First-principles data

Task: estimate the HSE06 result for a nearest-neighbor N_O–Ti_In pair in bixbyite indium(III) oxide [Ia-3, no. 206] (charge +3, spin 1/2, on the In site with 6 O at a mean 2.19 Å, about C1 symmetry, nucleus: In with 5 O at 2.12 to 2.17 Å and 1 N at 2.52 Å, 2.52 Å from the atom with the most spin).
Answer: quadrupole coupling eQVzz/h of ¹¹⁵In 190 MHz, field-gradient asymmetry η 0.38, net spin on the atom (in its Voronoi cell) 0.011 electrons, net s spin on the atom (in its PAW sphere) -0.001 electrons, net p spin on the atom (in its PAW sphere) 0.003 electrons and net d spin on the atom (in its PAW sphere) 0.005 electrons